Computed values

- tetragonal Ga₂S₂Te [I4₁md], Co replacing Ga, 1 in 16: HSE calculated largest energy gap near the Fermi level 1.986 eV, calculated occupied-unoccupied gap 0.572 eV, total magnetic moment per cell 2 μB, maximum local spin moment 2.523 μB